rhodium aluminide (RhAl) (space group Pm-3m, no. 221), vacancy-mediated platinum diffusion, substitutional on the Rh site, paired with V_Rh / r2SCAN (remark: not checked against measurements) / solute-vacancy binding energy (positive if they attract): 0.32 eV
Si-Si bond oxidation by H2O2 in water (silicon cluster model Si(SiH3)2(OH)-SiH3), 1 further explicit water, etchant at 1 mol/L, an alternative to the lowest path found, one-step oxidation / LC-ωPBE-D3(BJ)/SMD//B3LYP-D4 (remark: this method missed its lab check) / Gibbs energy barrier at 25 °C (largest rise from the reactants or any minimum reached first): 140.7 kJ/mol